Calculated properties

According to r2SCAN meta-GGA, W3ZrSi5 (Cm) has a density of 9.649 g/cm³, an average nearest-neighbour interatomic distance of 2.566 Å, a cell length a of 9.005 Å, a b-axis lattice constant of 3.313 Å, a lattice parameter c of 9.384 Å and a β (conventional cell) of 105.7 degrees.
At the DFT (PBEsol) level, HfZrV₂O₈ (Pm, No. 6) shows a density of 3.986 g/cm³, an average nearest-neighbour interatomic distance of 1.867 Å, a cell length a of 5.884 Å, a b-axis lattice constant of 3.840 Å, a lattice parameter c of 9.214 Å and a β (conventional cell) of 90.02 degrees.
At the rev-vdW-DF2 level, AlB2Sb3 (Fmm2) shows a density of 4.516 g/cm³, an average nearest-neighbour interatomic distance of 2.216 Å, a cell length a of 3.924 Å, a lattice parameter c of 20.85 Å and a mean distance between the Sb site and its first-shell neighbors of 2.188 Å.
According to DFT (PBEsol), HfZrTiN3 (P3m1) has a density of 9.176 g/cm³, an average nearest-neighbour interatomic distance of 2.191 Å, a cell length a of 3.136 Å, a lattice parameter c of 7.640 Å and an average distance from the Ti site to its 6 nearest neighbors of 2.162 Å.
According to DFT (PBEsol), Zn₂Cd₂Se₃Te (P3m1, No. 156) has a density of 5.604 g/cm³, an average nearest-neighbour interatomic distance of 2.530 Å, a cell length a of 4.213 Å, a lattice parameter c of 13.88 Å and an average distance from the Zn site to its 4 nearest neighbors of 2.538 Å.
At the r2SCAN meta-GGA level, TaNbP2O10 (Pm) shows a density of 4.772 g/cm³, an average nearest-neighbour interatomic distance of 1.649 Å, a cell length a of 4.281 Å, a b-axis lattice constant of 3.660 Å, a lattice parameter c of 11.01 Å and a β (conventional cell) of 90.08 degrees.
According to DFT (PBEsol), SrNi₂As₂ (P4/nmm, No. 129) has a density of 7.018 g/cm³, an average nearest-neighbour interatomic distance of 2.556 Å, a cell length a of 4.187 Å, a lattice parameter c of 9.579 Å and a mean distance between the Ni site and its first-shell neighbors of 2.406 Å.
According to DFT (PBEsol), Sn₃CO₈ (Cmmm, No. 65) has a density of 6.465 g/cm³, an average nearest-neighbour interatomic distance of 1.840 Å, a cell length a of 6.482 Å, a b-axis lattice constant of 6.592 Å, a lattice parameter c of 5.964 Å and an average distance from the Sn site to its 6 nearest neighbors of 2.062 Å.
At the DFT (PBEsol) level, CuSn₂ (Cmmm, No. 65) shows a density of 7.716 g/cm³, an average nearest-neighbour interatomic distance of 2.748 Å, a cell length a of 4.315 Å, a b-axis lattice constant of 14.60 Å, a lattice parameter c of 4.111 Å and an average distance from the Sn site to its 12 nearest neighbors of 3.191 Å.
Experimentally, NaReO4 (I41/a) has a density of 5.39 g/cm³ and a = 5.362, c = 11.718 Å (scheelite). At the DFT (PBE) level, scheelite-type NaReO₄ shows a density of 5.074 g/cm³, a cell length a of 5.504 Å, a lattice parameter c of 11.81 Å and an average distance from the Na site to its 8 nearest neighbors of 2.647 Å.
At the DFT (PBEsol) level, antiperovskite ZnCo₃C (ferromagnetic (111) sheets with alternating magnetization) shows a density of 8.378 g/cm³ and an average nearest-neighbour interatomic distance of 2.000 Å.
At the DFT (PBE) level, GaSbN2 (P3m1) (at 0.5 GPa) shows a density of 5.480 g/cm³, an average nearest-neighbour interatomic distance of 2.033 Å and an average distance from the Sb site to its 4 nearest neighbors of 2.440 Å.
According to rev-vdW-DF2, GeSc4Te7 (P-3m1) has a density of 5.435 g/cm³, an average nearest-neighbour interatomic distance of 2.888 Å, a cell length a of 4.129 Å, a lattice parameter c of 23.71 Å and an average distance from the Sc site to its 6 nearest neighbors of 2.942 Å.
According to rVV10, ReSbBr (P6̄m2, No. 187) has a density of 9.225 g/cm³, an average nearest-neighbour interatomic distance of 2.752 Å, a cell length a of 3.294 Å, a lattice parameter c of 14.86 Å and an average distance from the Sb site to its 3 nearest neighbors of 2.782 Å.
At the DFT (PBE) level, HfPbSi2N4O2 (P1) shows a density of 5.935 g/cm³, an average nearest-neighbour interatomic distance of 1.793 Å, a cell length a of 5.431 Å, a b-axis lattice constant of 5.598 Å, a lattice parameter c of 5.647 Å and an average distance from the Pb site to its 4 nearest neighbors of 2.158 Å.
According to DFT (PBEsol), GeSn5C2 (R3m) has a density of 6.604 g/cm³, an average nearest-neighbour interatomic distance of 2.407 Å, a cell length a of 3.512 Å, a lattice parameter c of 48.75 Å and a mean distance between the Sn site and its first-shell neighbors of 2.763 Å.